We ran PBEsol on an isolated Ru adatom on Pt(111) covered with 0.25 ML of Cl (remark: a lower site may have been missed; the adatom is metastable, as it's lower once it enters or rearranges the surface; functionals disagree on its spin; the clean slab's structure differs between functionals; the added element's arrangement is assumed) and found that its shortest adatom–Cl bond length at the global-minimum site is 2.23 angstrom, its height above the topmost atom of the clean surface at the most stable adsorption site is -0.08 angstrom, its Bader charge in the ground-state adsorption site is 0.66 e and its size of the adatom's Hirshfeld spin moment at its lowest-energy binding site is 0.00 μB.